TiTa5NiPt in Pmm2; EAM (force field); volume per atom 17.3 Å³/atom
tetragonal V5WFe4 in P4/mmm, no. 123; rVV10; bulk modulus 210 GPa
cubic Hg3SnS4 in Pm-3m, no. 221, constrained to the Pb3SnS4 lattice; HSE06; computed band gap 0.00 eV
ZnIrBr6 in P-3; LDA (remark: doubtful: it includes the strain energy of another functional's geometry); energy difference ΔE with respect to the R-3 ordered configuration -12.96 meV per atom